Simulation summary

[rVV10] SnTaZr₂Se₈ (Pm), sheet, 2 layers: calculated band gap Eg = 0.00 eV